{"formula": "a Si dangling bond (backed by two Si and one Ge) with added SH near the interface of SiO2 on Si0.5Ge0.5(001) strained to Si", "case": "0.8 Å into the Si0.5Ge0.5 from interface 2", "xc": "HISS", "remark": "one site in one model; the site was built around H, so may be tight; a lower structure may be missing; its depth differs with its charge; not checked against measurements", "E_bind (>0 = bound) relative to free SH•, charge 0 before and after [eV]": 2.41, "binding energy of SH (positive for bound) referenced to the free SH radical, E_F at the valence-band maximum of Si₀.₅Ge₀.₅ [eV]": 2.41, "SH binding energy vs. the free radical, positive when bound, E_F at Si₀.₅Ge₀.₅ mid-gap [eV]": 2.41, "SH removal energy to a free SH radical with E_F at the Si₀.₅Ge₀.₅ conduction-band minimum [eV]": 2.15}